{"compound": "Ru6PtNi", "space_group": "P-6m2, #187", "method": "MACE-MPA-0 (machine-learned potential)", "lowest optical phonon at the zone centre (negative if imaginary) [cm⁻¹]": 101.4}
{"compound": "Mg4GeSiO8", "space_group": "P3m1, #156", "method": "SevenNet-0 (machine-learned potential)", "lowest optical phonon at the zone centre (negative if imaginary) [cm⁻¹]": 124.4}
{"compound": "Pb2SnTiO6", "space_group": "P4mm, #99", "method": "GGA-PBE", "lowest optical phonon at the zone centre (negative if imaginary) [cm⁻¹]": 30.34, "mean electronic relative permittivity": 5.922, "long-wavelength refractive index (mean over directions)": 2.433, "birefringence (extraordinary less ordinary index)": -0.103}
{"compound": "Zn2SSe", "space_group": "P-4m2", "system": "-0.5% uniaxial strain along [100]", "method": "Stillinger-Weber (force field)", "lowest optical phonon at the zone centre (negative if imaginary) [cm⁻¹]": 138.3}
{"compound": "ordered Ta0.5Nb0.5Te4", "space_group": "P422, #89", "method": "MACE-MPA-0 (machine-learned potential)", "lowest optical phonon at the zone centre (negative if imaginary) [cm⁻¹]": 65.00}
{"compound": "ordered Mg0.5Cd0.5Te", "space_group": "P4/mmm, #123", "system": "uniaxial strain ε = -1% along [001]", "method": "PET-OMAD-S (machine-learned potential)", "lowest optical phonon at the zone centre (negative if imaginary) [cm⁻¹]": 23.46}
{"compound": "YCd3", "space_group": "Fm-3m, #225", "method": "GGA-PBEsol", "lowest optical phonon at the zone centre (negative if imaginary) [cm⁻¹]": 98.53}
{"compound": "Mg2ZnO3", "space_group": "P-3m1, #164", "method": "GGA-PBEsol", "lowest optical phonon at the zone centre (negative if imaginary) [cm⁻¹]": 142.7, "mean electronic relative permittivity": 3.719}
{"compound": "In2Ga2SeTe3", "space_group": "Fmm2", "system": "+2.4% biaxial strain in the (001) plane, other dimensions held", "method": "GGA-PBE", "lowest optical phonon at the zone centre (negative if imaginary) [cm⁻¹]": -29.57}
{"compound": "double perovskite MgBa2TeO6", "method": "MACE-MPA-0 (machine-learned potential)", "lowest optical phonon at the zone centre (negative if imaginary) [cm⁻¹]": 114.2}
{"compound": "chalcopyrite BeSnAs2", "system": "uniaxial strain ε = -0.5% along [110]", "method": "GGA-PBEsol", "lowest optical phonon at the zone centre (negative if imaginary) [cm⁻¹]": 75.31}
{"compound": "ZrTi3O8", "space_group": "P2", "system": "at 10 GPa", "method": "GFN1-xTB (tight binding)", "remark": "doubtful: it relaxed to a cell whose proportions differ from the given one's by over 8%", "lowest optical phonon at the zone centre (negative if imaginary) [cm⁻¹]": 136.7}
{"compound": "sphalerite-type cadmium telluride", "system": "+1.5% (001) biaxial strain", "method": "LDA", "lowest optical phonon at the zone centre (negative if imaginary) [cm⁻¹]": 146.8}
{"compound": "ordered Ga0.5Al0.5P", "space_group": "R3m, #160", "method": "GGA-PBE", "lowest optical phonon at the zone centre (negative if imaginary) [cm⁻¹]": 93.55}
{"compound": "TiWAl4", "space_group": "F222", "method": "PET-OMat-S (machine-learned potential)", "lowest optical phonon at the zone centre (negative if imaginary) [cm⁻¹]": 24.87}
{"compound": "LuGaO3", "space_group": "P3m1, #156", "system": "-2.4% (0001) biaxial strain", "method": "GGA-PBEsol", "lowest optical phonon at the zone centre (negative if imaginary) [cm⁻¹]": 85.17, "mean electronic relative permittivity": 4.384, "long-wavelength refractive index (mean over directions)": 2.094}
{"compound": "TiCo6Pb3Si3", "space_group": "P3m1, #156", "method": "PET-OMat-S (machine-learned potential)", "lowest optical phonon at the zone centre (negative if imaginary) [cm⁻¹]": -113.3}
{"compound": "HfZrTi2Si4", "space_group": "Pmmm, #47", "method": "PET-OMat-S (machine-learned potential)", "lowest optical phonon at the zone centre (negative if imaginary) [cm⁻¹]": -60.44}
{"compound": "vanadium dioxide", "space_group": "I41/amd, #141", "method": "GGA-PBE", "lowest optical phonon at the zone centre (negative if imaginary) [cm⁻¹]": 81.91}
{"compound": "HfTiNi2Sn2", "space_group": "Pmn21, #31", "system": "+3% (100) biaxial strain", "method": "PET-MAD-S 1.6 (machine-learned potential)", "lowest optical phonon at the zone centre (negative if imaginary) [cm⁻¹]": 71.99}
{"compound": "Mo2Al", "space_group": "Fm-3m, #225", "method": "PET-OMat-S (machine-learned potential)", "lowest optical phonon at the zone centre (negative if imaginary) [cm⁻¹]": -88.80}
{"compound": "GaAlNP", "space_group": "P3m1, #156", "system": "pressure: 6 GPa", "method": "PET-OMat-S (machine-learned potential)", "lowest optical phonon at the zone centre (negative if imaginary) [cm⁻¹]": 61.48}
{"compound": "Mg6SnP", "space_group": "Amm2, #38", "method": "PET-OMat-S (machine-learned potential)", "lowest optical phonon at the zone centre (negative if imaginary) [cm⁻¹]": -71.67}
{"compound": "hcp cobalt", "space_group": "P63/mmc, #194", "method": "SevenNet-0 (machine-learned potential)", "lowest optical phonon at the zone centre (negative if imaginary) [cm⁻¹]": 134.3}